Computed values

With DFT (r2SCAN), we obtain for a neutral Th-on-Pt antisite in ThPt2 [Fd-3m] (24-atom cell) an average outward displacement of the defect's nearest neighbors of 0.037 Å and a largest displacement magnitude among host-lattice atoms of 0.179 Å.

Calculations on a GeSi₄C(010) slab [Imm2] (7.3 Å slab) with DFT (LDA) yield a surface energy γ of 1.41 J/m^2.